glassy Te₄₂Sb₃₆Ga₂₂ by r²SCAN+rVV10 (remark: a learned potential made the glass) => mass density ρm 5.664 g cm⁻³, Young's modulus 27.581 GPa, mean coordination number (MCN) 3.107, mean bond length ⟨d⟩ 2.771 Å, per-atom formation energy -0.101 eV per atom